- BeGeN₂ (space group I-42d): r2SCAN+rVV10 work of adhesion to Ag(111) by r2SCAN+rVV10 1.45 J/m², energy of the interface with Ag(111) by r2SCAN+rVV10 2.29 J/m², wetting ratio with Ag(111) by r2SCAN+rVV10 0.62